DFT results

## PdPbBi (I4mm), (001) in-plane biaxial strain of +1.5%
rVV10 results
electronic density of states at the Fermi level N(E_F): 0.431 states/eV per atom
average electron speed at the Fermi level: 8.505 10⁵ m/s

## Bi7Br3 (C2/m)
PBE+D3(BJ) results
electronic density of states at the Fermi level N(E_F): 0.506 states/eV per atom

## TiTaAl6 (P4/mmm)
DFT-PBE results
electronic density of states at the Fermi level N(E_F): 0.266 states/eV per atom

## BiNbSe4 (Cmmm)
DFT-r2SCAN results
electronic density of states at the Fermi level N(E_F): 0.202 states/eV per atom

## antiperovskite Fe3NiN
SCAN results
electronic density of states at the Fermi level N(E_F): 0.697 states/eV per atom
spin polarization around the Fermi energy: -71.57 %
largest local magnetic moment (spin contribution): 2.666 Bohr magnetons

## CuCoPtNi (Pmmm), (100) in-plane biaxial strain of +1.5%
DFT-r2SCAN results
electronic density of states at the Fermi level N(E_F): 0.578 states/eV per atom
average electron speed at the Fermi level: 4.760 10⁵ m/s
spin polarization around the Fermi energy: -58.52 %
largest local magnetic moment (spin contribution): 2.144 Bohr magnetons

## PtBi4 (P4/nbm), sheared by +1.8% between the [110] and [001] axes
WC results
remark: doubtful
electronic density of states at the Fermi level N(E_F): 0.464 states/eV per atom

## TaGe (P63/mmc), at 4.5 gigapascals
DFT (LDA) results
electronic density of states at the Fermi level N(E_F): 0.472 states/eV per atom

## VNiCu (Imm2), [001] axis strained uniaxially by +1.5%
vdW-DF-cx results
electronic density of states at the Fermi level N(E_F): 0.668 states/eV per atom
average electron speed at the Fermi level: 3.500 10⁵ m/s

## CuBiH4 (Cmmm), at 8 gigapascals
DFT (LDA) results
electronic density of states at the Fermi level N(E_F): 0.214 states/eV per atom

## Ga2Se3 (R-3c)
DFT-PBEsol results
electronic density of states at the Fermi level N(E_F): 0.018 states/eV per atom

## rock-salt CdTe (Fm-3m)
DFT-PBEsol results
electronic density of states at the Fermi level N(E_F): 0.501 states/eV per atom
average electron speed at the Fermi level: 5.479 10⁵ m/s
isotropic shear modulus μ (Hill approximation): 21.94 GPa
VRH Young's modulus: 58.24 GPa
elastic tensor component C11: 101.9 GPa
elastic tensor component C12: 33.29 GPa
experiment: CdTe (F-43m): shear modulus 14 GPa (polycrystal, 298 K), Young's modulus 36.5 GPa

## GdCu5 (P6/mmm), (0001) in-plane biaxial strain of -1%
DFT-r2SCAN results
electronic density of states at the Fermi level N(E_F): 0.584 states/eV per atom
spin polarization around the Fermi energy: 14.40 %
mean in-plane stress (negative in compression): -1.847 GPa

## NiPtGeSi (Pm)
DFT-PBE results
electronic density of states at the Fermi level N(E_F): 0.318 states/eV per atom

## CaF2-type CoSi2
DFT-r2SCAN results
electronic density of states at the Fermi level N(E_F): 0.322 states/eV per atom
average electron speed at the Fermi level: 7.878 10⁵ m/s
isotropic shear modulus μ (Hill approximation): 78.27 GPa
VRH Young's modulus: 207.3 GPa
elastic tensor component C11: 267.8 GPa
elastic tensor component C12: 161.6 GPa
experiment: Young's modulus 160 GPa, C11 225 GPa (single crystal, 298 K, ultrasonic), C12 138 GPa (single crystal, 298 K, ultrasonic)

## CuZnSn2O6 (R3), at 8 gigapascals
PBE+D3 results
electronic density of states at the Fermi level N(E_F): 0.467 states/eV per atom
spin polarization around the Fermi energy: -100 %
largest local magnetic moment (spin contribution): 0.631 Bohr magnetons

## V3S4Se2 (P-3m1), at the lattice parameters of Sn3S4Se2
DFT (LDA) results
electronic density of states at the Fermi level N(E_F): 1.456 states/eV per atom
spin polarization around the Fermi energy: 93.07 %
largest local magnetic moment (spin contribution): 1.331 Bohr magnetons

## NiAs-type RhBi
DFT-PBEsol results
electronic density of states at the Fermi level N(E_F): 0.688 states/eV per atom
average electron speed at the Fermi level: 5.967 10⁵ m/s

## NbTi3Si2Ge2 (Pm), +3% equibiaxial strain in (001), other strain components zero
DFT-PBE results
electronic density of states at the Fermi level N(E_F): 0.674 states/eV per atom
energy difference ΔE with respect to the unstrained lattice: 21.88 meV atom⁻¹
mean in-plane stress (negative in compression): 6.914 GPa

## MnCo2Ni3 (C2/m)
DFT-PBEsol results
electronic density of states at the Fermi level N(E_F): 1.036 states/eV per atom
spin polarization around the Fermi energy: -48.11 %
largest local magnetic moment (spin contribution): 2.932 Bohr magnetons

## CuAgInGaO4 (P3m1)
DFT-PBE results
electronic density of states at the Fermi level N(E_F): 0.049 states/eV per atom

## TiGeSe4 (P2/m), at the lattice parameters of TiSnSe4
DFT (LDA) results
electronic density of states at the Fermi level N(E_F): 0.447 states/eV per atom

## zinc-blende VN
DFT-PBE results
remark: not the ground state
electronic density of states at the Fermi level N(E_F): 1.182 states/eV per atom
average electron speed at the Fermi level: 2.541 10⁵ m/s
spin polarization around the Fermi energy: 55.61 %
largest local magnetic moment (spin contribution): 0.774 Bohr magnetons
total energy with respect to the WC structure type: 324.3 meV atom⁻¹

## WMn (Pm-3m)
DFT-r2SCAN results
remark: doubtful
electronic density of states at the Fermi level N(E_F): 1.057 states/eV per atom
average electron speed at the Fermi level: 3.979 10⁵ m/s